Computed values

Ba2EuI6 in P-62m, #189; r²SCAN+rVV10; magnetisation: 0.23 T
K2NbF6 in P4_2/mnm, #136; DFT (r2SCAN); magnetisation: 0.068 T
BaPu(BO3)2 in R-3, #148; DFT (r2SCAN); magnetisation: 0.33 T
Cu3P2S8 in P-3m1, #164; r²SCAN+rVV10; magnetisation: 0.13 T; spin polarisation at Fermi level: -8 %
Sc4HfAu5 in P4/mmm; DFT (r2SCAN); magnetisation: 0.037 T; spin polarisation at Fermi level: 7 %
Y2MnRu3 in P63/mmc; DFT (r2SCAN); magnetisation: 0.26 T; spin polarisation at Fermi level: -28 %
Cs2U2SnTe6 in C2/m, #12; r²SCAN+rVV10; magnetisation: 0.099 T
MnFeCo14 in Cmmm; DFT (r2SCAN); magnetisation: 2.16 T; spin polarisation at Fermi level: -64 %
CrO2 in C2/m; r²SCAN+U; magnetisation: 0.78 T; spin polarisation at Fermi level: 100 % [experimental value: CrO2 (rutile, P42/mnm): saturation magnetisation 0.647 T (293 K)]
C10H12CuN2O8S2 in P2_1/c, #14; r²SCAN+rVV10; magnetisation: 0.034 T
La6NiIn2 in P-62m, #189; DFT (r2SCAN); magnetisation: 0.036 T; spin polarisation at Fermi level: 4 %
Rb2GaNpCl6 in P-1; r²SCAN+rVV10; magnetisation: 0.14 T